DFT results

Formula, Symmetry, Case, Functional, Result
ordered Hf0.25Zr0.75O2, "I-42m, tetragonal", "migration of the oxygen vacancy, ion charge: -2, path: the easiest", r2SCAN on a learned potential's paths, activation barrier for hopping 0.52 eV
C15H15NSe2, "P-1, triclinic", phosphorus incorporated on the nitrogen sublattice, r2SCAN+rVV10 with HSE06 band edges, (+1/0) defect level above the top of the valence band 0.12 eV; (+1/0) defect level below the bottom of the conduction band 3.68 eV; (0/−1) defect level above the top of the valence band 3.40 eV; (0/−1) defect level below the bottom of the conduction band 0.40 eV